Computed values

Compound	Symmetry	Functional	Result
rhombohedral K3AgS2	R-3c	r²SCAN+SOC	valence spin splitting 0.00 meV; valence spin splitting coefficient α 0.00 eV Å; conduction spin splitting 0.00 meV; conduction spin splitting coefficient α 0.00 eV Å
tetragonal FrClO4	P42/nmc	r²SCAN	nearest neighbours (Cl–O) 1.45 Å; nearest neighbours (Fr–O) 3.37 Å